{"formula": "amorphous SiO2 with 2.1 OSiMe3 and 2.1 OH per nm²", "case": "surface C atom (bonded to 3 H, and to Mo of the adsorbate; 1.0 Å below the adsorbate-free surface's top heavy atom) beside reacted MoF6 (split into CH3F5Mo (with CH3 from the slab, with no bond to the surface) and F (on Si)), at a coverage of 0.69/nm²", "xc": "r²SCAN on r²SCAN+rVV10 geometries", "remark": "one small patch, and a learned potential made the glass; the surface is metastable, as it has a lower form; other products may be lower", "ground-state partial charge on C from Bader analysis [e]": -0.33, "final-state Bader charge of C, including the core-hole charge [e]": -1.14}